Calculated properties

scalar-relativistic Hartree-Fock predicts that the Br + Te system (two neutral atoms in free space) (ΔE = E_pair − ΣE_atom, lowest electronic state identified) (remark: not checked against measurements) has an interatomic potential energy U(r) at r = 1.3 Å of 69.08 eV, an interatomic potential energy U(r) at r = 1.4 Å of 46.86 eV, an interatomic potential energy U(r) at r = 1.5 Å of 31.32 eV, an interatomic potential energy U(r) at r = 1.6 Å of 20.48 eV, an interatomic potential energy U(r) at r = 1.8 Å of 7.860 eV and an interatomic potential energy U(r) at r = 2 Å of 2.124 eV.